{"formula": "hexagonal AgLa3S7Sn", "sg": "P63", "xc": "r2SCAN+rVV10", "net spin moment [Bohr magnetons per atom]": 0.00}
{"formula": "monoclinic Cd2CuMo7", "sg": "C2/m", "xc": "r2SCAN meta-GGA", "net spin moment [Bohr magnetons per atom]": 0.00}
{"formula": "orthorhombic Li4N3Ta", "sg": "Ibca", "xc": "r2SCAN meta-GGA", "net spin moment [Bohr magnetons per atom]": 0.00}
{"formula": "hexagonal B64Hf15LaMg15V", "sg": "P6/mmm", "xc": "r2SCAN meta-GGA", "net spin moment [Bohr magnetons per atom]": 0.00}
{"formula": "Ce3Co11B4", "sg": "P6/mmm", "experiment": "saturation moment per atom = 0.271 μB (20 K, neutron diffraction)", "xc": "r2SCAN meta-GGA", "remark": "the magnetic order is undecided", "net spin moment [Bohr magnetons per atom]": 0.41}
{"formula": "orthorhombic BrInPb2Te2", "sg": "Immm", "xc": "r2SCAN+rVV10", "net spin moment [Bohr magnetons per atom]": 0.00}
{"formula": "triclinic Al2Cr2O12W", "sg": "P-1", "xc": "r2SCAN meta-GGA", "net spin moment [Bohr magnetons per atom]": 0.00}
{"formula": "hexagonal Cu7Ge", "sg": "P-6m2", "xc": "r2SCAN meta-GGA", "net spin moment [Bohr magnetons per atom]": 0.00}
{"formula": "trigonal IrPd12Pt3Sb16", "sg": "P-3m1", "xc": "r2SCAN meta-GGA", "net spin moment [Bohr magnetons per atom]": 0.00}
{"formula": "orthorhombic As3Ba4InTe", "sg": "Pbam", "xc": "r2SCAN+rVV10", "net spin moment [Bohr magnetons per atom]": 0.00}
{"formula": "monoclinic BiCEu2", "sg": "Cc", "xc": "r2SCAN+rVV10", "net spin moment [Bohr magnetons per atom]": 3.50}
{"formula": "CaPdGe3", "sg": "Pm-3n", "xc": "r2SCAN meta-GGA", "net spin moment [Bohr magnetons per atom]": 0.00}
{"formula": "Lu2Pd2Pb", "sg": "P4/mbm", "xc": "r2SCAN meta-GGA", "net spin moment [Bohr magnetons per atom]": 0.00}
{"formula": "rhombohedral Ca4Cd4Sb4Sr3Te5", "sg": "R-3m", "xc": "r2SCAN+rVV10", "net spin moment [Bohr magnetons per atom]": 0.00}
{"formula": "GeWO4", "sg": "P21/c", "xc": "r2SCAN meta-GGA", "net spin moment [Bohr magnetons per atom]": 0.00}
{"formula": "KBa15NpW7O40", "sg": "Cm", "xc": "HSE06 hybrid DFT", "net spin moment [Bohr magnetons per atom]": 0.00}
{"formula": "tetragonal La2Na2O10SiTi2", "sg": "I4/mmm", "xc": "r2SCAN meta-GGA", "net spin moment [Bohr magnetons per atom]": 0.00}
{"formula": "triclinic Au4Ge3P5", "sg": "P1", "xc": "r2SCAN meta-GGA", "net spin moment [Bohr magnetons per atom]": 0.00}
{"formula": "monoclinic La4Li3O4SbTe3Zn", "sg": "Cm", "xc": "r2SCAN meta-GGA", "net spin moment [Bohr magnetons per atom]": 0.00}
{"formula": "hexagonal AlBaO6SrTa", "sg": "P63/mmc", "xc": "r2SCAN meta-GGA", "net spin moment [Bohr magnetons per atom]": 0.00}
{"formula": "EuCo5", "sg": "Cmcm", "xc": "r2SCAN meta-GGA", "net spin moment [Bohr magnetons per atom]": 0.28}
{"formula": "rhombohedral Hf9N32Y20", "sg": "R32", "xc": "HSE06 hybrid DFT", "net spin moment [Bohr magnetons per atom]": 0.00}
{"formula": "monoclinic Ag3Al4C2Ta4", "sg": "Pm", "xc": "r2SCAN meta-GGA", "net spin moment [Bohr magnetons per atom]": 0.00}
{"formula": "rhombohedral As5Co2Mn3", "sg": "R-3m", "xc": "r2SCAN meta-GGA", "net spin moment [Bohr magnetons per atom]": 1.25}